First-principles data

| formula | case | functional | remark | result |
|---|---|---|---|---|
| Y-doped, O-deficient anatase TiO₂ (2 Y_Ti + 1 V_O in 24 f.u.) | most stable of the arrangements considered, mechanically free, symmetry Pm | DD-PBE0 on r²SCAN+rVV10 geometries | not checked against measurements | computed band gap 3.62 eV |
| bare amorphous Al2O3 | one impact of a neutral 35 eV Ar atom, incident along the normal, on a line that passes 0.79 Å from O 0.6 Å below the top and 0.88 Å from Al 1.2 Å below the top, slab at 0 K, depths below the host's highest atom, negative above it | r²SCAN molecular dynamics | one trajectory, not a mean; a learned potential made the glass | distance from the projectile to its nearest atom (at 42.8 fs) 2.32 Å; distance from the projectile to its nearest atom (at 66.4 fs) 2.56 Å; distance from the projectile to its nearest atom (at 109.7 fs) 2.92 Å; distance from the projectile to its nearest atom (at 130.4 fs) 3.13 Å; distance from the projectile to its nearest atom (at 149.7 fs) 3.41 Å; distance from the projectile to its nearest atom (at 191 fs) 3.97 Å |